r2SCAN predicts that OsNb2B2 (110) in #128 has a surface energy of 3.13 J/m2.
the study of a defect (r2SCAN, against HSE06's band edges) predicts that a Zn monovacancy (V_Zn) in chalcopyrite-type zinc germanium phosphide has a defect's formation energy in mid-gap, under the growth that favours it of 1.38 eV.
r2SCAN predicts that D019 Mn3Ge (10-10) has a work function of 4.21 eV.
the study of adsorption in HSE06+D4 (starting from r2SCAN's structures) predicts that Hf7N8 (212) in #2 has an adsorption energy of H by HSE06+D4 of -0.44 eV.
r2SCAN gives Ni3SrB in #191 a bulk modulus of 50 GPa.
PET-MAD, by classical dynamics at 300 K gives orthorhombic NbCaO3 (temperature: 1600) a linear thermal expansion at 300 K in dynamics under a universal potential of 9.8 10⁻⁶/K.
r2SCAN predicts that PrBi2O4Br in P4/mmm has an energy of formation of -2.09 eV/atom.
r2SCAN+rVV10 gives CoZn7Cd16Mg8Se32 in #82 a shear modulus of 18 GPa and a Young's modulus of 49 GPa.
r2SCAN gives Hf5Te4 in #87 an energy of formation of -0.72 eV/atom.
r2SCAN+rVV10 gives Cu3RbS2 in #12 a calculated band gap of 0.79 eV.
r2SCAN predicts that Ta6Fe7 in R3m has an energy of formation of -0.06 eV/atom.
HSE06 gives MgHfBr6 in R-3 a calculated band gap of 3.72 eV.
r2SCAN gives GaAuTe in #14 a net moment of 0.00 μB/atom.
r2SCAN+rVV10 predicts that Ni3Tl2S4 in #69 has a density of 6.62 g/cm³, an energy above competing phases of -1 meV/atom and a cohesive energy of 4.00 eV/atom.
r2SCAN+rVV10 gives Cd2MgTe2S in #44 a shear modulus of 15 GPa and a Young's modulus of 40 GPa.
r2SCAN+rVV10 predicts that Zn2SnSiP4 in I-4 has a bulk modulus of 85 GPa.
r2SCAN+U+rVV10 gives the (100) surface of Sr2NiMoO6 in I4/m (remark: about 0.7 eV less on a face of like energy) a semilocal electron affinity of 3.77 eV and a semilocal ionisation energy of 6.32 eV.
HSEsol predicts that BaHg3Cd8S12 in P1 has a net moment of 0.00 μB/atom.
the study of adsorption in BEEF-vdW (on RPBE's structures) predicts that Pt7TiCa2P3 (116) in #119 has a spread of the adsorption energy of CO over BEEF-vdW's ensemble of 0.11 eV.
r2SCAN gives calcium metavanadate (20-1) in #12 an adsorption energy of whole H2 in r2SCAN of -0.12 eV.
r2SCAN predicts that Cu8In4Al4Te15S in P1 has a shear modulus of 24 GPa and a Young's modulus of 63 GPa.
r2SCAN predicts that LaCo2 in P6/mmm has a density of 7.19 g/cm³, an energy above competing phases of 52 meV/atom, a cohesive energy of 4.46 eV/atom and a states at Fermi level of 0.28 per eV per atom.
r2SCAN+rVV10 gives AlReGe in #107 a net moment of 0.00 μB/atom.
r2SCAN predicts that V2W5Mo5 in C2/m has a shear modulus of 128 GPa and a Young's modulus of 334 GPa.
r2SCAN gives AlNb3C2 in #194 an energy of formation of -0.64 eV/atom.
r2SCAN+rVV10 gives Al15WSb12As4 in #160 a volume of 27.5 Å³/atom.
r2SCAN+rVV10 gives ZrSbSe in #71 an energy of the cheapest swap of two unlike atoms of 3.29 eV.
r2SCAN gives CdAg2Lu (211) in #225 a work function of 3.69 eV.
vdW-DF3-opt2 gives Sc2NCl2 in #164 a calculated band gap of 0.00 eV.
r2SCAN gives Ga2InN3 (010) in #36 an ionization energy of 5.61 eV.
r2SCAN+rVV10 predicts that Zn3MgSe4 in #121 has a net moment of 0.00 μB/atom.
the study of a defect (r2SCAN, against HSE06's band edges) gives S in an interstitial position (S_i) in ZrMg2O4 in #12 a defect's formation energy in mid-gap, under the growth that favours it of 2.51 eV and an interstitial's formation energy in mid-gap, from its element of 2.51 eV.